First-principles data

formula & space group & case & theory & remark & result \\
\hline
Ca$_3$Ge$_2$In$_3$Pd(10-10) surface & P-62m, no. 189 & d$_{slab}$ = 6.3 Å & r2SCAN & - & surface energy γ 1.0 J m-2 \\
AlGa$_2$Li$_3$O$_6$ & C2/m, no. 12 & Al$_{\mathrm{Ga}}^{×}$ center, 36-atom supercell & HSE06 & - & calculated largest spacing between adjacent energy levels near the Fermi level 6.526 eV; calculated E$_{LUMO}$ − E$_{HOMO}$ 6.526 eV \\
HfNi$_2$Si$_3$ & C2/m, no. 12 & C$_{\mathrm{i}}^{×}$ center, 48-atom simulation cell, with respect to the elemental phases & vdW-DF3-opt2 & doubtful: it includes the strain energy of another functional's geometry & E$_f$ 2.1 eV \\
Fe$_{10}$O$_{11}$ & P-1, no. 2 & - & PBEsol & not the ground state & density of states within about 0.4 eV of the Fermi energy 0.715 states/eV per atom; spin polarization near the Fermi level -60.64 %; largest atomic spin magnetic moment 3.639 Bohr magnetons \\